Computed values

Calculations on SnSi4C3Ge2 [R3m] with r2SCAN+rVV10 yield a mean density of states in a window of roughly ±0.2 eV centred on E_F of 0.173 states/eV per atom.
Calculations on ZrMoSe3Te [P3m1, trigonal] with rev-vdW-DF2 yield a mean density of states in a window of roughly ±0.2 eV centred on E_F of 0.500 states/eV per atom.
With DFT (LDA), we obtain for ordered PdGe0.5Si0.5 [Pmn2_1, orthorhombic] (remark: doubtful) a mean density of states in a window of roughly ±0.2 eV centred on E_F of 0.253 states/eV per atom.
With DFT (r2SCAN), we obtain for Mg4Bi2Se [P4/mmm, tetragonal] a mean density of states in a window of roughly ±0.2 eV centred on E_F of 0.349 states/eV per atom.
With DFT-PBEsol, we obtain for MnRuPd2 [Pmmm] (remark: not the ground state) a mean density of states in a window of roughly ±0.2 eV centred on E_F of 1.117 states/eV per atom, a Fermi-surface average of v_F of 2.606 10⁵ m/s, a spin polarization ratio near the Fermi energy of 4.21 % and a maximum local spin moment of 3.671 μ_B.
Calculations on Ti3MoSi3Ge [Pm] (-2% uniaxial strain along [100]) with DFT-PBEsol (remark: doubtful: it relaxed to a cell whose proportions differ from the given one's by over 8%) yield a mean density of states in a window of roughly ±0.2 eV centred on E_F of 0.586 states/eV per atom, a strain energy of 3.132 meV/atom and a σ_uniaxial (tensile > 0) of -3.290 GPa.
With DFT (r2SCAN), we obtain for MgPbF6 [P4/mmm, tetragonal] (at 3 GPa) a mean density of states in a window of roughly ±0.2 eV centred on E_F of 0.283 states/eV per atom.
Calculations on vacancy-ordered double perovskite caesium hexachloromolybdate(IV) with DFT (LDA) yield a mean density of states in a window of roughly ±0.2 eV centred on E_F of 0.633 states/eV per atom, a spin polarization ratio near the Fermi energy of 100 %, a Hill shear modulus of 9.27 GPa, an E_VRH of 24.19 GPa, an elastic stiffness constant C11 of 28.70 GPa and an elastic stiffness constant C12 of 16.52 GPa.
Calculations on MoCSi [I4mm, tetragonal] (+1% biaxial strain in the (001) plane) with DFT (r2SCAN) yield a mean density of states in a window of roughly ±0.2 eV centred on E_F of 0.677 states/eV per atom and a Fermi-surface average of v_F of 4.400 10⁵ m/s.
Calculations on Ta2NbGe3Si3 [C2] with DFT-PBE yield a mean density of states in a window of roughly ±0.2 eV centred on E_F of 0.368 states/eV per atom.
Calculations on La2WS6 [R-3, rhombohedral] (at 1.5 GPa) with DFT-PBE (remark: doubtful) yield a mean density of states in a window of roughly ±0.2 eV centred on E_F of 0.168 states/eV per atom.
With vdW-DF-cx, we obtain for Zr3Au [Pm-3n, cubic] (on the lattice of Ta3Au) a mean density of states in a window of roughly ±0.2 eV centred on E_F of 0.923 states/eV per atom.
With DFT-PBE, we obtain for WTi3Si4 [Pmm2, orthorhombic] (-1.5% uniaxial strain along [001]) a mean density of states in a window of roughly ±0.2 eV centred on E_F of 0.497 states/eV per atom, a strain energy of 1.316 meV/atom and a σ_uniaxial (tensile > 0) of -1.782 GPa.
Calculations on PtPdNi2Si4 [Pm, monoclinic] (-3.6% biaxial strain in the (010) plane, other dimensions held) with DFT (r2SCAN) yield a mean density of states in a window of roughly ±0.2 eV centred on E_F of 0.281 states/eV per atom.
Calculations on Li2MgSn [P4/mmm, tetragonal] with DFT (r2SCAN) yield a mean density of states in a window of roughly ±0.2 eV centred on E_F of 0.243 states/eV per atom.
With TPSS, we obtain for WTaSe3Te [P3m1, trigonal] (-2.4% uniaxial strain along [11-20], other dimensions held) a mean density of states in a window of roughly ±0.2 eV centred on E_F of 0.727 states/eV per atom.
Calculations on AuAg3 [P-6m2, hexagonal] with DFT-PBEsol yield a mean density of states in a window of roughly ±0.2 eV centred on E_F of 0.281 states/eV per atom and a Fermi-surface average of v_F of 12.79 10⁵ m/s.
With DFT (r2SCAN), we obtain for elemental iron (Fe) [Fm-3m, cubic] (remark: doubtful) a mean density of states in a window of roughly ±0.2 eV centred on E_F of 1.602 states/eV per atom and a Fermi-surface average of v_F of 3.753 10⁵ m/s.
Calculations on indium metal (In) [Im-3m, cubic] with DFT (LDA) yield a mean density of states in a window of roughly ±0.2 eV centred on E_F of 0.452 states/eV per atom and a Fermi-surface average of v_F of 15.22 10⁵ m/s.
Calculations on FeCoGa2 [Pmc21] with vdW-DF-cx yield a mean density of states in a window of roughly ±0.2 eV centred on E_F of 0.855 states/eV per atom, a spin polarization ratio near the Fermi energy of -50.79 % and a maximum local spin moment of 2.055 μ_B.
With DFT-PBEsol, we obtain for NbTi3Si2Ge2 [Pmmm] (+2.25% uniaxial strain along [010], other dimensions held) (remark: doubtful: the k-mesh, or the interpolation on it, may be too coarse) a mean density of states in a window of roughly ±0.2 eV centred on E_F of 0.626 states/eV per atom.
Calculations on Pd2CuSn [P21/m] with DFT-PBEsol yield a mean density of states in a window of roughly ±0.2 eV centred on E_F of 0.352 states/eV per atom.
Calculations on Hf4Al2CN [P-3m1, trigonal] (-1.6% biaxial strain in the (0001) plane) with DFT-PBE yield a mean density of states in a window of roughly ±0.2 eV centred on E_F of 0.347 states/eV per atom, a strain energy of 7.273 meV/atom and an average in-plane stress (tensile positive) of -4.624 GPa.
With DFT-PBEsol, we obtain for Ru3NiCuAl3 [Amm2, orthorhombic] (+1% biaxial strain in the (001) plane) a mean density of states in a window of roughly ±0.2 eV centred on E_F of 0.951 states/eV per atom, a strain energy of 3.178 meV/atom and an average in-plane stress (tensile positive) of 3.856 GPa.
Calculations on InNaO [P4/mmm, tetragonal] (+1% biaxial strain in the (001) plane, other dimensions held) with DFT-PBE yield a mean density of states in a window of roughly ±0.2 eV centred on E_F of 0.221 states/eV per atom, a strain energy of 0.875 meV/atom and an average in-plane stress (tensile positive) of 0.823 GPa.
Calculations on a sheet of CuNiO4 (+1% biaxial strain in its plane) with DFT (r2SCAN) yield a mean density of states in a window of roughly ±0.2 eV centred on E_F of 0.225 states/eV per atom, a spin polarization ratio near the Fermi energy of 93.61 %, a maximum local spin moment of 0.401 μ_B, a strain energy of 2.200 meV/atom and an average in-plane stress (tensile positive) of 1.591 N/m.
Calculations on Sn2Si [Imma] with DFT-PBE yield a mean density of states in a window of roughly ±0.2 eV centred on E_F of 0.109 states/eV per atom.
With DFT-PBE, we obtain for Nb3TiN4 [P-6m2, hexagonal] (-3% biaxial strain in the (0001) plane, other dimensions held) a mean density of states in a window of roughly ±0.2 eV centred on E_F of 0.316 states/eV per atom, a strain energy of 47.58 meV/atom and an average in-plane stress (tensile positive) of -25.20 GPa.
With RPBE, we obtain for cubic vanadium monocarbide (+1.6% biaxial strain in the (001) plane) a mean density of states in a window of roughly ±0.2 eV centred on E_F of 0.610 states/eV per atom, a Fermi-surface average of v_F of 4.385 10⁵ m/s, a strain energy of 9.268 meV/atom and an average in-plane stress (tensile positive) of 9.853 GPa.
With DFT-PBE, we obtain for L10 AuCu [P4/mmm, tetragonal] (at 4.5 GPa) a mean density of states in a window of roughly ±0.2 eV centred on E_F of 0.307 states/eV per atom, a Fermi-surface average of v_F of 10.97 10⁵ m/s, a Drude plasma energy ħω_p averaged over directions of 8.314 eV, an intraband plasma frequency ω_p (E ∥ ab) of 8.334 eV, a ħω_p,c of 8.274 eV and an orientation-averaged ρλ product of 8.230 10⁻¹⁶ Ω m².
With DFT (LDA), we obtain for rock salt titanium monocarbide [Fm-3m, cubic] (at 2 GPa) a mean density of states in a window of roughly ±0.2 eV centred on E_F of 0.146 states/eV per atom.
Calculations on CdRuP2 [R3m, rhombohedral] with DFT-PBE (remark: doubtful: the average over energy may be far from the value at the Fermi level itself, and can even change the other way) yield a mean density of states in a window of roughly ±0.2 eV centred on E_F of 0.832 states/eV per atom.